First-principles data

crystal & symmetry & system & functional & remark & result \\
\hline
zinc-blende gallium phosphide & - & Au$_{Ga}$ defect, q = -1, S = 1/2, approximate Cs symmetry & r2SCAN on HSE06 geometries & - & net spin on all the Au atoms 0.21 electrons; net spin on all the Ga atoms 0.09 electrons; net spin on all the P atoms 0.69 electrons \\
Au diffusion along the Σ11 (113)[1-10] symmetric tilt grain boundary in fcc Cu & - & - & DFT-PBEsol & the same calculation in r2SCAN missed its lab check & segregation energy from its most stable site in bulk Cu (negative if bound) -0.25 eV \\
diffusion of the interstitial B along the (211) twin boundary in C11b WSi2 & - & - & RPBE & not checked against measurements; some host atoms leave their sites in the lowest form & segregation energy from the same defect in bulk WSi2 (negative if bound) -1.64 eV \\
amorphous In-Ga-Zn oxide (In:Ga:Zn = 2:3:1) & - & O atom (bonded to 1 In and 2 Ga; 3.52 Å from the defect) at interstitial H (charge +1; as a hydroxyl; nearest metals Ga at 2.3 Å, Zn at 2.5 Å, In at 2.6 Å, Ga at 3.0 Å and In at 3.2 Å) & DFT-r2SCAN & not checked against measurements; a learned potential made the glass; without the cell's charged background, about 0.2 eV higher per unit of positive charge; with the core hole its sign may differ & initial-state O 1s binding-energy shift (relative to its element's mean in the defect-free film) 0.30 eV; initial-state O 1s binding-energy shift (relative to the same atom without the defect) 0.11 eV \\
product complex of the gas-phase silylation Cu(iPr-amd) + Si2Cl6 → Cu(SiCl3) + SiCl3N(C(CH3)(NCH(CH3)2))(CH(CH3)2) & - & singlet; iPr-amd: N,N'-diisopropylacetamidinate & ωB97X-D3(BJ) & - & Cu-N distance (bond that the reaction breaks) 3.02 Å; Cu-N Mayer bond order (bond that the reaction breaks) 0.00; Si-Si distance (bond that the reaction breaks) 4.48 Å; Si-Si Mayer bond order (bond that the reaction breaks) 0.00; Cu-Si distance (bond that the reaction forms) 2.24 Å; Cu-Si Mayer bond order (bond that the reaction forms) 0.99 \\
α-cristobalite SiO$_{2}$(101) surface with 4.9 single silanol groups/nm² & - & reaction O-InMe(dmp)* + NH3 → O-In(NH2)(dmp)* + CH4 (co-reactant's ligand exchange; following O-H* + InMe2(dmp) → O-InMe(dmp)* + CH4; the grafted In is bonded to one O of the surface; dmp = 3-dimethylaminopropyl), in-plane supercell area of 1.63 nm² & r2SCAN+rVV10 & - & theoretical gap of the thin slab with its surface states (before the step) 4.76 eV \\
hydroxylated α-Al$_{2}$O$_{3}$(0001) (15.3 bridging OH/nm²) & - & band of the O-H stretch of hydrogen-bonded OH bonded to two Al and Hf (one mode per cell) at the reacting site after the step O-H* + O-Hf(OH)3* → (O)2Hf(OH)2* + H2O (earlier: HfCl4 binds at O-H and loses Cl as HCl, then H2O replaces the grafted group's Cl with OH, releasing HCl (three times)), in-plane cell area of 1.4 nm² & DFT-PBEsol & the product may have lower forms & mean length of the stretching bonds 0.996 Å \\
palladium silicide & P-62m & tungsten diffusing interstitially & DFT-r2SCAN & - & Bader charge of W (in the lowest state) 0.54 e; magnetic moment of W (in the lowest state) 0 μB; relaxation volume (in the lowest state) 21.0 Å³; shortest W-Si distance (in the lowest state) 2.47 Å; shortest W-Pd distance (in the lowest state) 2.82 Å \\
Ir(111), with a quarter layer of O in fcc hollows (2×2) & - & surface Ir atom (bonded to 9 Ir, and to Cl of the adsorbate; 1.2 Å below the adsorbate-free surface's top heavy atom; one of 2 alike) beside intact adsorbed InCl3, coverage 0.98 per nm² & r2SCAN+rVV10 & partly dissociated, with a bond stretched by over 18% & shortest bond length Ir-Ir 2.71 Å; longest bond length Ir-Ir 2.74 Å; bond length Ir-Cl (to the adsorbate) 2.38 Å \\
TS1 for Si-N cleavage of Si(CH$_{3}$)(OH)$_{2}$-NHSiH$_{3}$ (SiCN cluster model) by H$_{3}$PO$_{4}$ + H$_{3}$O⁺ in aqueous solution & - & 3 further explicit waters, etchant at 1 mol/L, its parts already together, associative path; at this point: Si-O forms & B3LYP-D4/C-PCM & - & Si-N distance (bond to the leaving group) 1.882 Å; magnitude of the imaginary frequency 74 cm-1; Si-O distance (forming bond) 2.513 Å; angle between the forming bond and the bond to the leaving group 170 degrees \\
oxygen vacancy near the a-SiO$_{2}$/β-Ga$_{2}$O$_{3}$(010) interface & - & site in the amorphous SiO$_{2}$ film, 0.4 Å off interface 1, bonds to 2 gallium and 1 silicon & DFT-HSE06 & one site in one model; not converged with the cell's size; this method missed its lab check & effective correlation energy U (charge +1) -1.32 eV \\
the aqueous cleavage of the Si-O bond of Si(CH3)F2-OSiH3 (a cluster model of a low-k organosilicate) by acid hydrolysis with H3O⁺ & - & 3 further explicit waters, etchant at 1 mol/L, associative path & ωB97M-V/C-PCM//B3LYP-D4 & this method missed its lab check; probably too high, as the hydronium must stay beside the bond & Gibbs energy of the reactant complex relative to the separated reactants (25 °C) 45.7 kJ/mol; Gibbs energy of the first intermediate relative to the separated reactants (adduct, 25 °C) 99.6 kJ/mol; Gibbs energy of the second transition state relative to the separated reactants (H transfer, 25 °C) 108.6 kJ/mol; Gibbs energy of the second intermediate relative to the separated reactants (adduct, 25 °C) 93.8 kJ/mol; Gibbs energy of the product complex relative to the separated reactants (25 °C) 65.0 kJ/mol \\
amorphous In-Ga oxide (In:Ga = 1:2) & - & O atom (neighbours Ga at 1.86 Å (which has 4 O), In at 2.09 Å (5 O), In at 2.18 Å (4 O); 2.62 Å from the defect) at an O vacancy holding one H (charge -1; as H on metal; the missing O was bonded to 2 In and 1 Ga; nearest metals In at 1.6 Å, Ga at 1.8 Å, In at 2.5 Å, Ga at 3.1 Å and Ga at 3.3 Å) & DFT-r2SCAN & such values missed their lab check; a learned potential made the glass; metals trap two of the electrons, and in HSE06 such forms are almost never as stable as charge +1 & quadrupole coupling C_Q of ¹⁷O 4.28 MHz; field-gradient asymmetry η 0.68 \\
ZnMgSe$_{2}$ & P-4m2 & Li$_{Zn}$ defect, atomically ordered alloy, growth limit most favourable to defect formation, lithium and zinc chemical potentials of -2.1 and -1.59 eV, respectively, measured from the elements & r2SCAN+rVV10 with HSE06 band edges & not checked against measurements & formation energy with Fermi level at valence band top (charge +1) 1.16 eV; formation energy with Fermi level at valence band top (charge -1) 1.63 eV; formation energy with Fermi level in mid gap 0.16 eV \\
single Ge atom adsorbed on clean GaAs(110) & - & - & transition-state theory on r2SCAN+rVV10 & this method missed its lab check on barriers & rate per path of hopping in the second easiest direction (25 °C) 2.8e-05 s⁻¹; rate per path of hopping in the second easiest direction (100 °C) 0.068 s⁻¹; rate per path of hopping in the second easiest direction (250 °C) 500 s⁻¹; rate per path of hopping in the second easiest direction (400 °C) 69000 s⁻¹ \\
h-boron nitride & - & nearest-neighbor O$_{N}$–O$_{N}$ pair, using measured cell parameters, net charge 0 & DFT-r2SCAN & such values missed their lab check & initial-state N 1s binding-energy shift from the perfect crystal (one atom 3.7 Å from the defect's centre) -0.11 eV \\
wurtzite gallium nitride & P6$_{3}$mc & nearest-neighbor Mn$_{Ga}$–Li$_{i}$ pair, charge +1, spin 2, about C1 symmetry, nucleus: Mn with 4 N at 1.91 to 2.13 Å and 1 Li at 2.35 Å, part of the defect and with the most spin & DFT-HSE06 & - & net spin on the atom (in its Voronoi cell) 3.804 electrons; net s spin on the atom (in its PAW sphere) 0.029 electrons; net p spin on the atom (in its PAW sphere) 0.056 electrons; net d spin on the atom (in its PAW sphere) 3.641 electrons \\
the reaction HCOOH* → HCOO* + H* on Mo(110) precovered with 1.8 CH2CHCHCH2 per nm² & - & 1.12 nm² cell & harmonic transition-state theory on r2SCAN+rVV10//rev-vdW-DF2 & the same calculation in rev-vdW-DF2 missed its lab check on clean surfaces' barriers; the layer has a lower arrangement that the search missed; any barrier to entering the layer is left out & log10 of the reaction probability per collision from the gas (300 °C, if the layer doesn't block it) 0.0 \\
non-crystalline In-Zn oxide of metal composition In:Zn = 1:2 & - & In atom (neighbours O at 2.04, 2.09, 2.09, 2.21 and 2.26 Å; nearest metal Zn at 2.94 Å; 2.78 Å from the defect) at interstitial H (charge +1; as a hydroxyl; nearest metals Zn at 2.3 Å, Zn at 2.4 Å, Zn at 2.5 Å, In at 2.6 Å and Zn at 2.7 Å) & r2SCAN ΔSCF & not checked against measurements; a learned potential made the glass; includes a lasting rearrangement of the glass; without the cell's charged background, about 0.2 eV higher per unit of positive charge & core-level In 3d binding-energy shift (relative to its element's mean in the defect-free film) 0.13 eV \\
polar o-Hf$_{0.5}$Zr$_{0.5}$O$_{2}$ co-doped with cation-site Y (6.25%) and anion-site H (3.12%) & - & zero external stress, one Hf$_{15}$Zr$_{15}$Y$_{2}$O$_{62}$H$_{2}$ SQS supercell, one domain, index 1 for the long axis and 3 for the polar axis, pointing along P relative to fluorite & DFT-HSE06 & not checked against measurements & elastic constant C11 353 GPa; elastic constant C22 399 GPa; elastic constant C33 395 GPa; elastic constant C23 130 GPa; elastic constant C13 103 GPa; elastic constant C12 136 GPa \\
(0001) surface of β-Si$_{3}$N$_{4}$ terminated by OH (6.0 nm⁻²) and NH (6.0 nm⁻²) & - & etch step (*N)2(*NH)Si(OH) + H2O(g) → (*N)(*NH)Si(OH)2 + *NH (H2O breaking the Si-N back bond (to *N), with a neighbouring group of the surface as the proton's relay), simulation cell of 1.50 nm² & RPBE//r2SCAN+rVV10 & r2SCAN+rVV10 missed its lab check on barriers; the saddle may be that of another motion; the surface is metastable, as it has a lower form & activation barrier (from the adsorbed state) 2.11 eV; transition-state energy (relative to the separated reactants) 1.88 eV; reverse barrier 0.35 eV \\
interstitial Ag atom in organosilicate glass (SiCOH) with 25% CH$_{2}$ bridges & - & E$_{F}$ = (E$_{VBM}$ + E$_{CBM}$)/2 & r2SCAN+rVV10 on r2SCAN geometries & not checked against measurements; the glass is a bond-switching model & most stable charge state 1 e \\
elementary step CH$_{2}$C(CH)NH$_{2}$* → CH$_{2}$C(CH)NH* + H* on the Al/Cu-terminated θ-CuAl$_{2}$(101) surface & - & - & RPBE//rev-vdW-DF2 & the surface itself rearranges & activation barrier from the adsorbed reactant 1.56 eV \\
N dangling bond (backed by two Si) near the interface of Si3N4 on GaN(1-100) & - & 3.4 Å into the amorphous Si3N4 from interface 2, total charge 0, reaction: N• + H2 → N-H + H & RPBE & one path at one site in one model; the released atom ends up bonded, not free; more than one step, with one saddle converged; not checked against measurements & forward barrier 0.11 eV \\
trinickel silicide & Pm-3m & solute Re atoms, element-rich limits at μ$_{i}$ = μ$_{i}$(pure element) or where a vacancy formation energy reaches zero, other compounds neglected & PBEsol on r2SCAN geometries & not checked against measurements & equilibrium activation energy of diffusion as an interstitial, from its most stable site (Ni-rich) 6.07 eV; equilibrium activation energy of diffusion as an interstitial, from its most stable site (Si-rich) 5.40 eV \\
otherwise H-covered Si(111) & - & band of the Si-H stretch of SiH bonded to three Si (2 modes per cell) beside the reacting site before the step B2H6(g) → BH3* + BH3(g) (at two neighbouring top atoms (bare Si and bare Si)), 1.2 nm² cell & r2SCAN+rVV10 & not checked against measurements & infrared intensity (per cell, field normal to the surface) 28 km/mol \\
clean Ta(110) & - & ordered monolayer of the alkyne C10H18 (R-C≡CH → RCC* + ½ H2, R = octyl), packing density 3.72 molecules/nm², 2 per supercell & r2SCAN+rVV10 on rev-vdW-DF2 geometries & not checked against measurements & reaction energy per molecule (from the uncoated surface and the gas, negative if favourable) -5.03 eV; work function of the uncoated surface 5.01 eV \\
bulk ZnCl2 & Pna21 & etch reaction ZnCl2(s) + 2 pyridine(g) → ZnCl2(py)2(g) (py = pyridine) & r2SCAN+rVV10 & - & overall reaction energy per atom removed -0.58 eV \\
silicon carbide & F-43m & Ga dopant on the Si sublattice at the C-core Lomer dislocation (pure edge), Burgers vector 1/2⟨110⟩, line along ⟨110⟩, glide plane (001), core structure: 5/7 ring, one defect per 12.3 Å of line & DFT-r2SCAN & this method missed its lab check in Si; the crystal between the cell's cores is strongly sheared & binding energy to the dislocation (positive if they attract, charge -1) 1.31 eV \\
Rh atom dissolved interstitially in amorphous ZrSiO$_{4}$ & - & E$_{F}$ = (E$_{VBM}$ + E$_{CBM}$)/2 & DD-PBE0 on r2SCAN geometries & not checked against measurements; a learned potential made the glass & most stable charge state 1 e \\
HZO & Pc & nearest-neighbor La$_{Hf}$–N$_{O}$ pair, polar orthorhombic phase, Hf and Zr in alternate (001) planes, charge +1, spin 1/2, on the O site with 2 Hf and 2 Zr at a mean 2.19 Å, about C1 symmetry, nucleus: O with 2 Hf at 2.11 to 2.25 Å and 2 Zr at 2.16 to 2.38 Å, 2.63 Å from the atom with the most spin & PBEsol on HSE06 geometries & this charge is never the stable one & isotropic ¹⁷O hyperfine coupling a -2.43 MHz; axial ¹⁷O hyperfine coupling b (A∥ = a + 2b) -3.13 MHz; quadrupole coupling eQVzz/h of ¹⁷O 1.02 MHz; net spin on the atom (in its Voronoi cell) 0.019 electrons \\
gaseous Os(OH) & - & name: hydroxoosmium & binary-encounter-Bethe (BEB) theory on G0W0 levels//ωB97X-D3(BJ) & not checked against measurements & electron-impact ionization rate coefficient (Maxwellian electrons, kT = 2 eV) 8.6e-16 m³/s; electron-impact ionization rate coefficient (Maxwellian electrons, kT = 3 eV) 4.8e-15 m³/s; electron-impact ionization rate coefficient (Maxwellian electrons, kT = 5 eV) 2.2e-14 m³/s; electron-impact ionization rate coefficient (Maxwellian electrons, kT = 10 eV) 8.6e-14 m³/s \\